DFT results

| crystal | system | method | remark | isotropic ¹⁷⁷Hf hyperfine coupling a [MHz] | axial ¹⁷⁷Hf hyperfine coupling b (A∥ = a + 2b) [MHz] |
|---|---|---|---|---|---|
| monoclinic HfO2 | Hf self-interstitial (Hf(i)), charge +3, spin 1/2, about C1 symmetry, nucleus: Hf with 7 O at 2.00 to 2.24 Å, 2.92 Å from the atom with the most spin | r2SCAN on HSE06 geometries | hardly checked against measurements for such a metal; the orbital term is left out, and may be large; the isotropic part lacks core polarization | -6.60 | 1.17 |